r²SCAN run on InMoNb14 [P4/mmm, #123] finished: resistivity–mean free path product along the worst axis = 8.85 ×10⁻¹⁶ Ω m²
r²SCAN run on IrSc4Ge8 [Pmm2, #25] finished: imaginary part of the interband dielectric function at 3 eV = 17, imaginary part of the interband dielectric function at 5 eV = 9.0
r²SCAN run on Ca2Pt5Cu2In [P4/mbm] finished: CIELAB lightness L* = 80, a* (CIELAB colour) = 0.00, color parameter b* = 2, C* value in CIELAB color space = 2
r²SCAN run on Ba2Ir2Ge2B [C2/m] finished: unscreened Drude plasma energy = 3.07 eV, minimum unscreened ħω_p over polarizations = 1.79 eV, lowest volume plasmon energy E_p = 11.91 eV, absorptance averaged over the solar spectrum in the opaque limit = 58 %, VLT (10 nm film) = 41 %, hyperbolic bandwidth = 0.20 eV
GW (G0W0@r2SCAN) run on ordered Ge0.125Si0.875 [P-43m, #215] finished: calculated min. direct gap = 1.12 eV, quasiparticle weight at the valence band maximum = 0.77, Z(CBM) = 0.79, calculated band gap in the presence of spin-orbit coupling = 1.09 eV, calculated minimum direct band gap with spin-orbit coupling = 1.09 eV
HSE06 run on Na3Rh2US6 [C2/m] finished: calculated min. direct gap = 0.34 eV
r2SCAN+rVV10 run on IrCl4F6 [P21/c, #14] finished: spontaneous magnetization = 0.18 T, spin polarisation P(E_F) = -94 %
r²SCAN run on Mg2Pd4GaSn [R-3m] finished: bulk elastic modulus = 129 GPa